| compound | space group | system | method | mean electron mass [m_e] |
|---|---|---|---|---|
| BSe | P3̄m1, trigonal | two-dimensional (2D) nanosheet, 3 ML | r2SCAN+D4 | 0.33 |
| ZrBrCl | R3m, rhombohedral | two-dimensional (2D) nanosheet, 1-layer slab | HSE06+D3(BJ) | 0.84 |